{"formula": "BaLuCuFeO5", "sg": "P4mm", "case": "-0.75% uniaxial strain along [110]", "xc": "PBEsol", "remark": "not the ground state", "net magnetization [μB/atom]": 0.5}
{"formula": "intermetallic WRhNi2", "sg": "P4/mmm", "case": "on the lattice of TaRhNi2", "xc": "PBEsol", "net magnetization [μB/atom]": 0.0}
{"formula": "molybdenum iron iridium silicide MoFeIrSi", "sg": "R3m", "xc": "PBEsol", "net magnetization [μB/atom]": 0.0}
{"formula": "intermetallic PdCo3", "sg": "P63/mmc", "case": "spins parallel", "xc": "HSE06", "net magnetization [μB/atom]": 1.5}
{"formula": "intermetallic PtPdNi5", "sg": "Imm2", "xc": "PBEsol", "net magnetization [μB/atom]": 0.6}
{"formula": "TiFe6Ge4Si2", "sg": "P6/mmm", "case": "+1.5% uniaxial strain along [1-100]", "xc": "HSEsol", "net magnetization [μB/atom]": 0.0}
{"formula": "MnPt9Au2", "sg": "P4/mmm", "case": "-1.5% biaxial strain in the (100) plane", "xc": "OFR2", "net magnetization [μB/atom]": 0.4}
{"formula": "Co5Pd2", "sg": "C2/m", "case": "on the lattice of Co5Ni2", "xc": "r²SCAN", "net magnetization [μB/atom]": 1.4}
{"formula": "Nb2Ru7Co3", "sg": "Pm", "xc": "HSE06", "remark": "doubtful: the cells may be in different spin or electronic states, so their differences needn't come from the stated change", "net magnetization [μB/atom]": 0.4}
{"formula": "Co4NiAl3", "sg": "P4mm", "case": "+3.38% shear strain between [001] and [100]", "xc": "WC", "net magnetization [μB/atom]": 0.6}
{"formula": "BaEuAg2Cu2Ge4", "sg": "C222", "case": "-1% uniaxial strain along [001]", "xc": "r²SCAN", "net magnetization [μB/atom]": 0.7}
{"formula": "tantalum osmium silver oxide TaOsAgO6", "sg": "P312", "case": "+2% biaxial strain in the (0001) plane", "xc": "OFR2", "net magnetization [μB/atom]": 0.2}